{"compound": "LaOs2B2", "space_group": "Fddd, No. 70", "system": "r2SCAN structure, axes a < b < c", "method": "LAK", "average carrier speed at the Fermi level [×10⁵ m/s]": 4.31}
{"compound": "aqueous Si–H oxidation of SiH3-H with peracetic acid as the oxidant", "system": "3 further explicit waters, etchant at 1 mol/L, one-step oxidation", "method": "ωB97M-V/SMD//B3LYP-D4", "remark": "this method missed its lab check", "overall free-energy barrier ΔG‡ (25 °C, largest climb from the reactants or any earlier minimum) [kJ mol⁻¹]": 136.9, "base-10 logarithm of the per-bond Eyring rate in s⁻¹ at 25 °C and an etchant concentration of 1 mol L⁻¹": -11.2, "per-bond log_10(k_TST/L mol⁻¹ s⁻¹) at 25 °C in the dilute limit": -11.2}
{"compound": "single Mn adatom on free-standing monolayer h-BN with one B monovacancy under 2% biaxial tensile strain", "method": "RPBE on r2SCAN+rVV10 geometries", "remark": "the same calculation in r2SCAN+rVV10 missed its lab check", "adsorption energy at the most stable site, relative to the isolated atom (positive = bound) [eV]": 7.60, "ETS − E_free atom for penetration through the sheet [eV]": -7.04}
{"compound": "cyclo[C(CH2CH3)(SiI2)CHCHCHCH](ad) → C2H5C5H4(ad) + SiI2(ad) step on the mixed Ru/Si termination of CsCl-type RuSi(110)", "method": "harmonic transition-state theory on r2SCAN+rVV10//rev-vdW-DF2", "remark": "the same calculation in rev-vdW-DF2 missed its lab check on barriers", "base-10 logarithm of the forward reaction rate constant in s⁻¹ at 200 °C": -0.7, "base-10 logarithm of the forward reaction rate constant in s⁻¹ at 300 °C": 1.6, "base-10 logarithm of the forward reaction rate constant in s⁻¹ at 400 °C": 3.2, "base-10 logarithm of the per-site reverse rate constant in s⁻¹ at 300 °C and unit coverages": 4.8}
{"compound": "W2 cluster adsorbed on Si(111) with 1 ML H (H to top Si atom ratio of 1:1)", "system": "lowest form found, including any reaction with the surface", "method": "GGA-PBEsol", "remark": "the same calculation in r2SCAN+rVV10 missed its lab check; it reacts with the surface, and a lower structure may well be missing", "average adatom–adatom binding energy per atom of the cluster, isolated-adatom reference (positive = attractive) [eV]": -0.20, "per-atom energy with the bulk metal as zero [eV]": 3.25, "per-atom atomisation energy of the adsorbed cluster into gas-phase atoms, leaving the clean slab [eV]": 5.90}
{"compound": "an isolated pair of neutral Be and Ag atoms", "system": "lowest electronic state found, positive if the Ag end is positive", "method": "scalar-relativistic r2SCAN", "dipole moment function μ(R) at R = 0.9 Å [D]": -0.25, "dipole moment function μ(R) at R = 1 Å [D]": 0.09, "dipole moment function μ(R) at R = 1.1 Å [D]": 0.26, "dipole moment function μ(R) at R = 1.2 Å [D]": 0.36, "dipole moment function μ(R) at R = 1.3 Å [D]": 0.44, "dipole moment function μ(R) at R = 1.4 Å [D]": 0.52}
{"compound": "V_Al–O_N defect pair at the 180° domain wall on the (10-10) plane of wurtzite AlN", "system": "the zigzag inversion boundary IDB*, charge -2, defect at (0.333, 0.667, 0) and (0.333, 0.667, -0.5) of the non-polar parent's cell, one defect per 93 Å² of wall, wall moving held flat", "method": "LDA on r2SCAN+rVV10 geometries", "remark": "not checked against measurements", "barrier to domain-wall motion in the defect-free reference, same wall area [eV]": 2.976}
{"compound": "α-cristobalite SiO2(101) surface with 4.9 single silanol groups per nm²", "system": "Mo atom (in C4H13MoN2; bonded to H and 2 N, and to O of the surface) of the adsorbed product of the step O-Mo(NMe2)3* → O-MoH(NMe2)2* + MeN=CH2 (earlier: Mo(NMe2)4 binds at O-H and loses NMe2 as HNMe2), coverage 0.61 per nm²", "method": "r2SCAN+rVV10", "remark": "not fully relaxed in its magnetic state; the product may have lower forms", "d_Mo-H [Å]": 1.72, "Mo-N bond length (min) [Å]": 1.89, "longest Mo–N bond [Å]": 1.90, "length of the Mo-O bond to the substrate [Å]": 1.90, "vertical position with respect to the top non-H surface atom prior to adsorption [Å]": 1.3}
{"compound": "InGaZnO4", "space_group": "P2/m, No. 10", "system": "Ir replacing Ga (Ir_Ga), with its cations ordered, net spin 0 μB at charge +2 and 1 μB at charge +1", "method": "r²SCAN", "remark": "a lower electronic state was found; such energies were too low in their lab check", "classical (Franck-Condon) emission energy for radiative electron capture at charge +2 [eV]": 0.16, "optical ionization energy (vertical) for hole detrapping from charge +2 [eV]": 1.63}
{"compound": "C", "space_group": "Fd-3m", "system": "Ce on C's site, charge +2, no free-carrier scattering", "method": "HSE06 (partly with r2SCAN force constants) + T-matrix and Boltzmann transport", "remark": "the same calculation in r2SCAN missed its lab check on dopants that give free carriers; rough, as it's largely extrapolated to long waves; from a small supercell, whose images affect the defect strongly", "κL at 300 K with 1 × 10²¹ defects/cm³ [W/mK]": 97.1}
{"compound": "amorphous In-Ga-Zn oxide (In:Ga:Zn = 1:3:2)", "system": "O atom (bonded to 2 In and 1 Ga; 2.20 Å from the defect) at interstitial H (charge -1; as a hydroxyl; nearest metals Ga at 2.4 Å, Zn at 2.7 Å, Ga at 2.9 Å, In at 3.1 Å and In at 3.2 Å)", "method": "r²SCAN", "remark": "such values missed their lab check; a learned potential made the glass; metals trap two of the electrons, and in HSE06 such forms are almost never as stable as charge +1; includes a lasting rearrangement of the glass", "¹⁷O QCC (C_Q) [MHz]": 5.59, "EFG asymmetry parameter η": 0.15}
{"compound": "molybdenum (110) surface, bare before adsorption, with 3.6 × 10¹⁴ N atoms/cm² adsorbed", "system": "reaction NH3(g) → N(surface) + 3/2 H2(g), 0.84 nm² cell", "method": "RPBE//r2SCAN+rVV10", "remark": "r2SCAN+rVV10 missed its lab check", "integral reaction energy at this coverage, averaged from zero coverage [eV]": -0.68}
{"compound": "gas-phase dissociative electron attachment e⁻ + Y(EtCp)3 → Y(EtCp)2⁻ + EtCp", "method": "B2GP-PLYP-D3(BJ)//ωB97X-D3(BJ)", "remark": "not checked against measurements", "thermodynamic threshold (T = 0 K) [eV]": 3.96}
{"compound": "SiH2Cl2 adsorbed on bare Si0.5Ge0.5(100), with buckled dimers (p(2×2))", "system": "coverage 0.82 per nm², intact", "method": "RPBE-D3//r2SCAN+rVV10", "remark": "the same calculation in r2SCAN+rVV10 missed its lab check; one random arrangement of the alloy; at best metastable, as a reacted form is lower in r2SCAN+rVV10", "E_slab+ads − E_slab − E_ads,free [eV]": -0.35}
{"compound": "gaseous TaO2F", "system": "name: fluorodioxotantalum", "method": "B2GP-PLYP-D3(BJ)//ωB97X-D3(BJ)", "remark": "not checked against measurements; spin-contaminated", "vertical ionization potential [eV]": 11.16}
{"compound": "Rh(cod)Cp adsorbed on Rh(111) precovered with 5.7 NH per nm²", "system": "1.57 nm² cell, cod: 1,5-cyclooctadiene", "method": "rev-vdW-DF2", "remark": "this method missed its lab check on clean surfaces", "formation energy (against Rh(cod)Cp(g)) [eV]": -1.05}